Calculated properties

Task: estimate the WC result for a B20 MnSi(001) slab (space group P213, No. 198) (6.7 Å film).
Answer: calculated energy gap 0.00 eV
In experiments on bulk MnSi (P213), the band gap is 0 eV (a metal, no gap).

Task: estimate the DFT (PBE) result for a neutral Ga vacancy (site 1 of 3) in Ga3AlAs4 (space group Cm) (32-atom cell) (remark: doubtful: the moment doesn't fit the electron count, so bands are partly filled on this k-mesh).
Answer: calculated maximum bandgap in the neighbourhood of the Fermi energy 0.295 eV and calculated gap between the highest occupied and lowest unoccupied levels 0.000 eV
Measurements on Ga0.75Al0.25As (alloy, F-43m) find a band gap of 1.81 eV (film, 300 K, direct, reflectivity).

Task: estimate the DFT (PBE) result for a TiCoSi(001) slab (space group Pnma, No. 62) (10.3 Å film).
Answer: surface energy per unit area 2.70 J m-2

Q: What does DFT (PBEsol) give for a BaTeS2(100) slab (space group P-421m, No. 113) (14.4 Å film)?
A: The calculated energy gap is 1.11 eV.

Task: estimate the DFT (PBEsol) result for a sheet of Nb2W2S4Te3Se.
Answer: WF 5.62 eV

Task: estimate the DFT (PBE) result for a CoSe(10-10) slab (space group P63/mmc, No. 194) (12.3 Å film) (remark: doubtful: it includes the strain energy of another functional's geometry).
Answer: surface energy per unit area 0.53 J m-2

Q: What does PET-MAD-S 1.6 (machine-learned potential) give for a neutral Si vacancy in HfZr3Si4S4 (space group I4mm) (24-atom cell, from the pure elements)?
A: The ΔEf is 1.91 eV.

Q: What does DFT (PBE) give for a GaAl3N4(11-20) slab (space group P3m1, No. 156) (7.9 Å film)?
A: The electron affinity is 3.33 eV.

Q: What does rev-vdW-DF2 give for a two-dimensional crystal of CoSBr (space group Pmmn, No. 59) (1 layer)?
A: The WF is 5.88 eV.

Task: estimate the DFT (PBE) result for SnSi4C5 (space group R3m, No. 160).
Answer: calculated maximum bandgap in the neighbourhood of the Fermi energy 1.089 eV and calculated gap between the highest occupied and lowest unoccupied levels 1.089 eV

Task: estimate the r2SCAN+rVV10 result for a Co3Ni2Si10(100) slab (space group C2/m, No. 12) (10.9 Å film).
Answer: calculated energy gap 0.00 eV

Task: estimate the PET-MAD-S 1.6 (machine-learned potential) result for BN (space group P-6m2) (remark: doubtful: it includes the strain energy of another functional's geometry).
Answer: ΔEf -1.41 eV atom⁻¹
As measured, BN (phase not stated) has a formation enthalpy of -60.1 kcal/mol (298 K, mean of calorimetric and equilibrium measurements).

Q: What does DFT (r2SCAN) give for a neutral vacancy on the Ti sublattice in rutile (TiO2) (24-atom cell) (remark: doubtful)?
A: The total spin moment ms of the cell is 4 μ_B.

Q: What does r2SCAN+rVV10 give for Sb incorporated on the W sublattice in WMoS4 (space group P-6m2, No. 187) (1 in 4) (remark: doubtful: it includes the strain energy of another functional's geometry)?
A: The ΔE_sub is 5.69 eV.

Task: estimate the SevenNet-0 (machine-learned potential) result for Ge2BiSbTe5 (space group Cm).
Answer: atomic volume 33.3 A^3/atom

Task: estimate the TPSS result for a neutral vacancy on the As sublattice in PdAs2 (space group I4/mmm, No. 139) (27-atom cell, As-rich) (remark: doubtful: it includes the strain energy of another functional's geometry).
Answer: ΔEf -0.25 eV